Ba4Zn2Bi3Sb [Cm, #8] / vdW-DF-cx (remark: doubtful: it includes the strain energy of another functional's geometry) / mixing enthalpy with respect to Cmc21 Ba2ZnBi2 and Cmc21 Ba2ZnSb2: 0.014 meV per atom
Ba2ZnBiSb [Cmc2_1, #36] / DFT-r2SCAN / mixing enthalpy with respect to Cmc21 Ba2ZnBi2 and Cmc21 Ba2ZnSb2: -0.413 meV per atom